{"formula": "monoclinic PtSnSe4", "sg": "C2/m", "case": "As_Se (next to 2 Pt and 1 Sn), 1 in 24", "xc": "r2SCAN+D3(BJ)", "unit cell dimension a [angstrom]": 11.62, "lattice parameter b [angstrom]": 3.791, "lattice parameter c [angstrom]": 6.526, "average distance from the impurity site to the 3 nearest atoms [angstrom]": 2.550, "per-atom volume change ΔV/V0 [%]": -0.867}
{"formula": "B20 RuGe", "sg": "P213", "case": "Li_Ru, 1 in 16", "xc": "DFT (r2SCAN)", "unit cell dimension a [angstrom]": 4.848, "average distance from the impurity site to the 13 nearest atoms [angstrom]": 2.751, "per-atom volume change ΔV/V0 [%]": -0.532}
{"formula": "trigonal Bi2FeZr6", "sg": "P31m", "case": "Sb_Bi, 1 in 6", "xc": "DFT (r2SCAN)", "remark": "doubtful: a reported test of magnetic order or of stability may not show what is said of it", "unit cell dimension a [angstrom]": 7.885, "lattice parameter c [angstrom]": 3.676, "average distance from the impurity site to the 9 nearest atoms [angstrom]": 3.016, "per-atom volume change ΔV/V0 [%]": -0.369}
{"formula": "InNaGe2O6 pyroxene", "case": "N_O (2-fold site), 1 in 24", "xc": "hybrid DFT (HSE06)", "unit cell dimension a [angstrom]": 10.27, "lattice parameter b [angstrom]": 9.204, "lattice parameter c [angstrom]": 5.626, "average distance from the impurity site to the 2 nearest atoms [angstrom]": 1.850, "per-atom volume change ΔV/V0 [%]": -0.071}
{"formula": "PdAl5", "sg": "I4/mcm", "case": "Ni substituting for Pd, 1 in 8", "xc": "DFT (r2SCAN)", "unit cell dimension a [angstrom]": 6.341, "lattice parameter c [angstrom]": 9.927, "average distance from the impurity site to the 10 nearest atoms [angstrom]": 2.549, "per-atom volume change ΔV/V0 [%]": -0.942}
{"formula": "Hf2Ta2V3C7", "sg": "R-3m", "case": "Zr substituting for Ta, 25% Zr", "xc": "DFT (r2SCAN)", "unit cell dimension a [angstrom]": 3.127, "lattice parameter c [angstrom]": 53.02, "average distance from the impurity site to the 6 nearest atoms [angstrom]": 2.291, "per-atom volume change ΔV/V0 [%]": 1.200}
{"formula": "trigonal InTi3S6", "sg": "P-3m1", "case": "As_S (site 1 of 3), 1 in 18", "xc": "r2SCAN+rVV10", "unit cell dimension a [angstrom]": 3.421, "lattice parameter c [angstrom]": 19.49, "average distance from the impurity site to the 3 nearest atoms [angstrom]": 2.613, "per-atom volume change ΔV/V0 [%]": 0.482}
{"formula": "ScAuCuGa", "sg": "F-43m", "case": "Ag substituting for Cu, 1 in 8", "xc": "DFT (r2SCAN)", "unit cell dimension a [angstrom]": 6.391, "average distance from the impurity site to the 8 nearest atoms [angstrom]": 2.829, "per-atom volume change ΔV/V0 [%]": 1.127}
{"formula": "Sc2HfRu3", "sg": "P-3m1", "xc": "DFT (r2SCAN)", "unit cell dimension a [angstrom]": 4.530, "lattice parameter c [angstrom]": 11.08}
{"formula": "β-WB", "sg": "Cmcm", "xc": "DFT (r2SCAN)", "unit cell dimension a [angstrom]": 3.161, "lattice parameter b [angstrom]": 8.458, "lattice parameter c [angstrom]": 3.095, "lab value": "a = 3.19 Å (oC8, on the paper's own axes)"}
{"formula": "monoclinic AlGa3P2Sb2", "sg": "Pm", "xc": "hybrid DFT (HSE06)", "unit cell dimension a [angstrom]": 6.703, "lattice parameter b [angstrom]": 4.083, "lattice parameter c [angstrom]": 7.099, "theoretical density [g/cm³]": 4.629, "average distance from each atom to its closest neighbor [angstrom]": 2.436, "mean nearest-neighbour (NN) distance of antimony for a coordination number of 4 [angstrom]": 2.612}
{"formula": "monoclinic Pt7Ti", "sg": "C2/m", "case": "Sc_Ti, 1 in 4", "xc": "DFT (r2SCAN)", "unit cell dimension a [angstrom]": 5.555, "lattice parameter b [angstrom]": 5.553, "lattice parameter c [angstrom]": 8.389, "average distance from the impurity site to the 12 nearest atoms [angstrom]": 2.780, "per-atom volume change ΔV/V0 [%]": 0.564}